Q: What does LDA give for tin in the (001) face of silicon at −2 percent strain with the iodine chemical potential set to Δμ = 0 eV?
A: The clearing potential is -1.14 eV, the mean surface stress is -0.0607 N/m and the distance to a phase boundary is 1.1 eV.